First-principles data

crystal	space group	theory	mean atomic volume [Å^3/atom]
AgCaSrAs	#216	PBEsol	25